First-principles data

η-Ti<sub>3</sub>N<sub>2</sub>; r2SCAN; ρ: 5.11 g cm⁻³; energy above the convex hull of competing phases: 10 meV/atom; cohesive energy (E<sub>coh</sub>): 6.39 eV per atom; DOS(E<sub>F</sub>): 0.35 per eV per atom
KPt<sub>4</sub>Ga<sub>4</sub> (I422, #97); r2SCAN; ρ: 10.21 g cm⁻³; energy above the convex hull of competing phases: 84 meV/atom; cohesive energy (E<sub>coh</sub>): 4.45 eV per atom; DOS(E<sub>F</sub>): 0.41 per eV per atom
K<sub>2</sub>Se<sub>3</sub> (potassium triselenide) (Cmc2<sub>1</sub>, #36); r2SCAN; ρ: 3.38 g cm⁻³; energy above the convex hull of competing phases: -30 meV/atom; cohesive energy (E<sub>coh</sub>): 2.81 eV per atom [experimental value: density = 3.31 g/cm³ (directly measured, not X-ray density)]
NaGaAl (P4/nmm); r2SCAN; ρ: 3.08 g cm⁻³; energy above the convex hull of competing phases: 23 meV/atom; DOS(E<sub>F</sub>): 0.39 per eV per atom